Calculated properties

We ran PBEsol on substitutional Pd on the In site (Pd_In) in Ti₂InN in P6₃/mmc (on 1 of 8 sublattice sites) and found that its substitutional energy is -0.41 eV.
When Sb substituting for Te (next to 2 Ga and 1 In) in In4Ga2Te3Se3 in Cm (1 in 9) is calculated with LDA (remark: doubtful: it includes the strain energy of another functional's geometry), the substitutional energy is 1.14 eV.
When substitutional vanadium on the Ti site in TiMo₂Si₂C₅ in R3m (on 1 of 4 sublattice sites) is calculated with SevenNet-l3i5 (machine-learned potential), the substitutional energy is 0.66 eV.
We ran PBEsol on substitutional Pd on the Al site (Pd_Al) in A15 Nb₃Al in Pm3̄n (on 1 of 16 sublattice sites) and found that its substitutional energy is -0.31 eV.
When substitutional Pb on the Al site (Pb_Al) in Ta₂AlC MAX phase in P6₃/mmc (on 1 of 8 sublattice sites) is calculated with r2SCAN+SOC, the substitutional energy is 1.91 eV.
When Mg substituting for Sc (next to 9 Ag and 1 Au) in Sc2AuAg3 in P4mm (1 in 8) is calculated with PBEsol, the substitutional energy is 0.72 eV.
We ran r2SCAN+SOC on Sb substituting for Ge (site 2 of 3) in Ti3Nb3Ge4 in C2 (1 in 12) (remark: doubtful: it includes the strain energy of another functional's geometry) and found that its substitutional energy is 1.31 eV.
We ran MS1 on substitutional Au on the Fe site (Au_Fe) (next to 6 Ga and 3 U) in U₃Fe₂PtGa₃ in P3 (on 1 of 6 sublattice sites) (remark: doubtful: it includes the strain energy of another functional's geometry) and found that its substitutional energy is -0.48 eV.